Computed values

crystal & functional & remark & result \\
\hline
CuBr(110) (F-43m)/ZnSiAs$_{2}$(110) (I-42d) heterostructure & r2SCAN+rVV10 with dielectric-dependent hybrid r2SCAN band edges & this method missed its lab check & valence band offset ΔE$_{v}$ (positive if lower in ZnSiAs$_{2}$) -0.71 eV; conduction band offset ΔE$_{c}$ (positive if lower in ZnSiAs$_{2}$) 0.19 eV \\
Hf$_{2}$S(0001) (P6$_{3}$/mmc) on top of ZrIr$_{3}$(111) (Pm-3m) & r2SCAN+rVV10 & - & interfacial work of separation 5.61 J m⁻²; minimum interfacial distance 2.68 Å; work function of Hf$_{2}$S minus that of ZrIr$_{3}$ -0.12 eV \\